compound & system & method & remark & initial-state C 1s binding-energy shift referenced to C with one H and 2 O neighbors in gas-phase HCOOH [eV] \\
\hline
α-cristobalite SiO$_2$(101) with 4.9 Q³ silanols/nm² & C atom (in CHNiO2; bonded to H, 2 O and Ni) of the adsorbed product of the step O-Ni(C5H5)* + HCOOH → O-Ni(O2CH)* + CpH (earlier: NiCp2 binds at O-H and loses Cp as CpH), coverage 0.61 × 10¹⁴ cm⁻² & r2SCAN ΔSCF on r2SCAN+rVV10 geometries & not checked against measurements; the product may have lower forms & 0.29 \\